{"formula": "amorphous In-Ga-Zn oxide (In:Ga:Zn = 1:1:4)", "case": "Zn atom (bonded to 4 O; 3.69 Å from the defect) at interstitial H (charge -1; as a hydroxyl; nearest metals Zn at 2.3 Å, Zn at 2.5 Å, Zn at 2.5 Å, Zn at 2.6 Å and Zn at 2.9 Å)", "xc": "r2SCAN", "remark": "not checked against measurements; a learned potential made the glass; metals trap two of the electrons, and in HSE06 such forms are almost never as stable as charge +1; includes a lasting rearrangement of the glass; without the cell's charged background, about 0.2 eV higher per unit of positive charge; with the core hole its sign may differ", "initial-state Zn 1s binding-energy shift (relative to its element's mean in the defect-free film) [eV]": -0.26, "initial-state Zn 1s binding-energy shift (relative to the same atom without the defect) [eV]": -0.10}
{"formula": "amorphous ternary oxide containing indium and zinc in a mole ratio of 1 to 2", "case": "Zn atom (neighbours O at 1.95, 1.99 and 2.07 Å; H at 1.62 Å; nearest metal Zn at 2.95 Å; 1.62 Å from the defect) at an O vacancy holding two H (charge 0; as two H on metals; the missing O was bonded to 2 In and 2 Zn; nearest metals Zn at 1.9 Å, In at 2.4 Å, Zn at 2.6 Å, In at 2.8 Å and Zn at 3.0 Å)", "xc": "r2SCAN", "remark": "not checked against measurements; a learned potential made the glass; with the core hole its sign may differ", "initial-state Zn 1s binding-energy shift (relative to its element's mean in the defect-free film) [eV]": 0.49, "initial-state Zn 1s binding-energy shift (relative to the same atom without the defect) [eV]": 0.38}
{"formula": "amorphous In-Ga-Zn oxide (In:Ga:Zn = 2:1:3)", "case": "Zn atom (bonded to 4 O; 2.14 Å from the defect) at an O vacancy (charge +2; the missing O was bonded to 3 In and 1 Zn; nearest metals Zn at 2.1 Å, In at 2.2 Å, In at 2.4 Å, In at 2.6 Å and In at 3.5 Å)", "xc": "r2SCAN", "remark": "not checked against measurements; a learned potential made the glass; includes a lasting rearrangement of the glass; without the cell's charged background, about 0.2 eV higher per unit of positive charge; with the core hole its sign may differ", "initial-state Zn 1s binding-energy shift (relative to its element's mean in the defect-free film) [eV]": 0.34, "initial-state Zn 1s binding-energy shift (relative to the same atom without the defect) [eV]": 0.20}
{"formula": "amorphous ternary oxide containing gallium and zinc in a mole ratio of 1 to 5", "case": "Zn atom (bonded to 4 O; 3.37 Å from the defect) at an O vacancy (charge 0; the missing O was bonded to 2 Ga and 1 Zn; nearest metals Ga at 1.6 Å, Ga at 1.8 Å, Zn at 2.5 Å, Zn at 3.0 Å and Zn at 3.4 Å)", "xc": "r2SCAN", "remark": "not checked against measurements; a learned potential made the glass; with the core hole its sign may differ", "initial-state Zn 1s binding-energy shift (relative to its element's mean in the defect-free film) [eV]": -0.35, "initial-state Zn 1s binding-energy shift (relative to the same atom without the defect) [eV]": 0.08}
{"formula": "amorphous ternary oxide containing gallium and zinc in a mole ratio of 1 to 1", "case": "Zn atom (bonded to 5 O; 2.60 Å from the defect) at interstitial H (charge +1; as a hydroxyl; nearest metals Zn at 2.5 Å, Ga at 2.5 Å, Zn at 2.5 Å, Zn at 2.6 Å and Ga at 2.8 Å)", "xc": "r2SCAN", "remark": "not checked against measurements; a learned potential made the glass; includes a lasting rearrangement of the glass; without the cell's charged background, about 0.2 eV higher per unit of positive charge; with the core hole its sign may differ", "initial-state Zn 1s binding-energy shift (relative to its element's mean in the defect-free film) [eV]": 0.45, "initial-state Zn 1s binding-energy shift (relative to the same atom without the defect) [eV]": 0.28}
{"formula": "amorphous ternary oxide containing gallium and zinc in a mole ratio of 2 to 1", "case": "Zn atom (bonded to 4 O; 3.14 Å from the defect) at interstitial H (charge -1; as H on metal; nearest metals Ga at 1.5 Å, Ga at 2.6 Å, Ga at 2.8 Å, Ga at 3.1 Å and Zn at 3.1 Å)", "xc": "r2SCAN", "remark": "not checked against measurements; a learned potential made the glass; usually not the lowest form at this charge; includes a lasting rearrangement of the glass; without the cell's charged background, about 0.2 eV higher per unit of positive charge; with the core hole its sign may differ", "initial-state Zn 1s binding-energy shift (relative to its element's mean in the defect-free film) [eV]": 0.14, "initial-state Zn 1s binding-energy shift (relative to the same atom without the defect) [eV]": 0.06}
{"formula": "a-In–Ga–Zn–O with cation ratio In:Ga:Zn = 4:2:3", "case": "Zn atom (bonded to 4 O; 3.42 Å from the defect) at an O vacancy with one H 2.2 Å away (charge -1; as H on metal; the missing O was bonded to 2 In and 2 Ga; the metals nearest to the vacant site are In at 1.5 Å, Zn at 1.7 Å, In at 2.3 Å, Ga at 2.8 Å and Ga at 3.7 Å)", "xc": "r2SCAN", "remark": "not checked against measurements; a learned potential made the glass; metals trap two of the electrons, and in HSE06 such forms are almost never as stable as charge +1; without the cell's charged background, about 0.2 eV higher per unit of positive charge; with the core hole its sign may differ", "initial-state Zn 1s binding-energy shift (relative to its element's mean in the defect-free film) [eV]": 0.16, "initial-state Zn 1s binding-energy shift (relative to the same atom without the defect) [eV]": 0.21}
{"formula": "amorphous In-Zn oxide (In:Zn = 1:5)", "case": "Zn atom (bonded to 4 O; 2.41 Å from the defect) at interstitial H (charge +1; as a hydroxyl; nearest metals Zn at 2.4 Å, Zn at 2.4 Å, Zn at 2.5 Å, Zn at 2.6 Å and Zn at 2.7 Å)", "xc": "r2SCAN", "remark": "not checked against measurements; a learned potential made the glass; includes a lasting rearrangement of the glass; without the cell's charged background, about 0.2 eV higher per unit of positive charge; with the core hole its sign may differ", "initial-state Zn 1s binding-energy shift (relative to its element's mean in the defect-free film) [eV]": 0.28, "initial-state Zn 1s binding-energy shift (relative to the same atom without the defect) [eV]": -0.23}
{"formula": "amorphous ternary oxide containing indium and zinc in a mole ratio of 1 to 1", "case": "Zn atom (bonded to 4 O; 3.54 Å from the defect) (the lower in shift of 2 such) at an O vacancy (charge +2; the missing O was bonded to 1 In and 2 Zn; nearest metals Zn at 2.0 Å, In at 2.1 Å, Zn at 2.4 Å, Zn at 3.4 Å and Zn at 3.4 Å)", "xc": "r2SCAN", "remark": "not checked against measurements; a learned potential made the glass; includes a lasting rearrangement of the glass; without the cell's charged background, about 0.2 eV higher per unit of positive charge; with the core hole its sign may differ", "initial-state Zn 1s binding-energy shift (relative to its element's mean in the defect-free film) [eV]": -0.02, "initial-state Zn 1s binding-energy shift (relative to the same atom without the defect) [eV]": 0.01}
{"formula": "a-In–Ga–Zn–O with cation ratio In:Ga:Zn = 3:1:2", "case": "Zn atom (bonded to 4 O; 2.74 Å from the defect) at interstitial H (charge +1; as a hydroxyl; nearest metals Zn at 2.4 Å, In at 2.5 Å, Zn at 2.7 Å, In at 2.8 Å and Ga at 2.8 Å)", "xc": "r2SCAN", "remark": "not checked against measurements; a learned potential made the glass; without the cell's charged background, about 0.2 eV higher per unit of positive charge; with the core hole its sign may differ", "initial-state Zn 1s binding-energy shift (relative to its element's mean in the defect-free film) [eV]": 0.33, "initial-state Zn 1s binding-energy shift (relative to the same atom without the defect) [eV]": 0.20}
{"formula": "amorphous In-Ga-Zn oxide (In:Ga:Zn = 3:2:1)", "case": "Zn atom (bonded to 4 O; to 5 O without the defect; 3.10 Å from the defect) at an O vacancy with one H 2.4 Å away (charge -1; as H on metal; the missing O was bonded to 1 In, 1 Ga and 2 Zn; the metals nearest to the vacant site are In at 1.7 Å, In at 1.9 Å, Ga at 2.5 Å, In at 2.5 Å and In at 3.4 Å)", "xc": "r2SCAN", "remark": "not checked against measurements; a learned potential made the glass; it may ionize in a larger cell; metals trap two of the electrons, and in HSE06 such forms are almost never as stable as charge +1; without the cell's charged background, about 0.2 eV higher per unit of positive charge; with the core hole its sign may differ", "initial-state Zn 1s binding-energy shift (relative to its element's mean in the defect-free film) [eV]": -0.23, "initial-state Zn 1s binding-energy shift (relative to the same atom without the defect) [eV]": -0.14}
{"formula": "amorphous ternary oxide containing indium and zinc in a mole ratio of 1 to 3", "case": "Zn atom (bonded to 5 O; 3.04 Å from the defect) at an O vacancy holding two H (charge +2; as one H on metal and a hydroxyl; the missing O was bonded to 1 In and 3 Zn; nearest metals In at 1.9 Å, Zn at 2.2 Å, Zn at 2.2 Å, Zn at 2.3 Å and In at 3.3 Å)", "xc": "r2SCAN", "remark": "not checked against measurements; a learned potential made the glass; without the cell's charged background, about 0.2 eV higher per unit of positive charge; with the core hole its sign may differ", "initial-state Zn 1s binding-energy shift (relative to its element's mean in the defect-free film) [eV]": -0.10, "initial-state Zn 1s binding-energy shift (relative to the same atom without the defect) [eV]": 0.05}
{"formula": "non-crystalline InGaZnO4 formed by cooling at 3 kelvin per picosecond", "case": "Zn atom (bonded to 4 O; 2.52 Å from the defect) at an O vacancy with one H 2.2 Å away (charge -1; as H on metal; the missing O was bonded to 2 Ga and 1 Zn; the metals nearest to the vacant site are Ga at 1.6 Å, Ga at 1.6 Å, Zn at 2.1 Å, Ga at 3.2 Å and Zn at 3.4 Å)", "xc": "r2SCAN", "remark": "not checked against measurements; a learned potential made the glass; metals trap two of the electrons, and in HSE06 such forms are almost never as stable as charge +1; without the cell's charged background, about 0.2 eV higher per unit of positive charge; with the core hole its sign may differ", "initial-state Zn 1s binding-energy shift (relative to its element's mean in the defect-free film) [eV]": 0.19, "initial-state Zn 1s binding-energy shift (relative to the same atom without the defect) [eV]": -0.12}
{"formula": "a-In–Ga–Zn–O with cation ratio In:Ga:Zn = 2:1:2", "case": "Zn atom (bonded to 4 O; 3.11 Å from the defect) at interstitial H (charge -1; as a hydroxyl; nearest metals Zn at 2.4 Å, In at 2.5 Å, Zn at 2.7 Å, In at 2.9 Å and In at 3.0 Å)", "xc": "r2SCAN", "remark": "not checked against measurements; a learned potential made the glass; it may ionize in a larger cell; metals trap two of the electrons, and in HSE06 such forms are almost never as stable as charge +1; without the cell's charged background, about 0.2 eV higher per unit of positive charge; with the core hole its sign may differ", "initial-state Zn 1s binding-energy shift (relative to its element's mean in the defect-free film) [eV]": 0.04, "initial-state Zn 1s binding-energy shift (relative to the same atom without the defect) [eV]": -0.03}
{"formula": "amorphous In-Ga-Zn oxide (In:Ga:Zn = 1:1:2)", "case": "Zn atom (neighbours O at 1.97, 1.99 and 2.01 Å; H at 1.70 Å; nearest metal Zn at 2.60 Å; 1.7 Å from the defect) at an O vacancy with one H 4.8 Å away (charge -1; as H on metal; the missing O was bonded to 1 In and 2 Zn; the metals nearest to the vacant site are In at 1.4 Å, Zn at 2.0 Å, Zn at 2.5 Å, Zn at 3.1 Å and Zn at 3.3 Å)", "xc": "r2SCAN", "remark": "not checked against measurements; a learned potential made the glass; metals trap two of the electrons, and in HSE06 such forms are almost never as stable as charge +1; without the cell's charged background, about 0.2 eV higher per unit of positive charge; with the core hole its sign may differ", "initial-state Zn 1s binding-energy shift (relative to its element's mean in the defect-free film) [eV]": 0.27, "initial-state Zn 1s binding-energy shift (relative to the same atom without the defect) [eV]": 0.05}
{"formula": "a-In–Ga–Zn–O with cation ratio In:Ga:Zn = 4:1:1", "case": "Zn atom (bonded to 4 O; 3.20 Å from the defect) at interstitial H (charge +1; as a hydroxyl; nearest metals Ga at 2.3 Å, Ga at 2.6 Å, In at 2.7 Å, Zn at 3.2 Å and In at 3.2 Å)", "xc": "r2SCAN", "remark": "not checked against measurements; a learned potential made the glass; without the cell's charged background, about 0.2 eV higher per unit of positive charge; with the core hole its sign may differ", "initial-state Zn 1s binding-energy shift (relative to its element's mean in the defect-free film) [eV]": -0.33, "initial-state Zn 1s binding-energy shift (relative to the same atom without the defect) [eV]": -0.02}